First-principles data

DFT (r2SCAN) predicts that In2AlSb3 (11-20) (P3m1) (t_film = 6.8 Å) has an ionization potential of 4.9 eV.
rSCAN predicts that CaHgF4 (010) (Cmmm) (t_film = 11.1 Å) has an ionization potential of 7.5 eV.
DFT (r2SCAN) gives the (010) surface of Al3NPSb (Cm) (5.4 Å film) an ionization potential of 5.2 eV.
WC predicts that the (11-20) surface of Ga3AlAs4 (P3m1) (8.0 Å film) has an ionization potential of 5.2 eV.